{"compound": "TiIn7", "space_group": "No. 225", "method": "SevenNet-l3i5 (machine-learned potential)", "shear modulus (Hill average) [GPa]": 5.36, "Young's modulus (Hill average) [GPa]": 15.48, "elastic constant C11 [GPa]": 52.79, "elastic constant C12 [GPa]": 44.65, "elastic constant C44 [GPa]": 6.44, "Poisson's ratio (Hill average)": 0.446}
{"compound": "Ti2Ta5", "space_group": "No. 139", "system": "-2.4% biaxial strain parallel to (100)", "method": "PET-OMAD-S (machine-learned potential)", "volume [Å³/atom]": 17.1}
{"compound": "Ta2Au2C", "space_group": "No. 166", "method": "LDA", "density of states within about 0.2 eV of the Fermi level [states/eV per atom]": 0.522}
{"compound": "Ta3TiMn8Al4", "space_group": "No. 221", "method": "rMS-RPBEl", "remark": "doubtful: it includes the strain energy of another functional's geometry", "formation energy [eV/atom]": -0.29}